DFT results

| crystal | space group | case | functional | calculated smallest direct gap [eV] |
|---|---|---|---|---|
| Th2N2Se | P-3m1 | (11-20) surface, 8.0 Å film | HISS | 2.793 |